DFT results

crystal; case; theory; remark; isotropic ²⁹Si hyperfine coupling a [MHz]; axial ²⁹Si hyperfine coupling b (A∥ = a + 2b) [MHz]
diamond cubic Si; point defect Cl_Si, charge +2, spin 1/2, about C2v symmetry, nucleus: Si with 4 Si at 2.35 to 2.36 Å, 3.89 Å from the atom with the most spin, mean of 2 alike; PBEsol on HSE06 geometries; "another electronic state than HSE06's; the isotropic part lacks core polarization"; -0.62; 0.01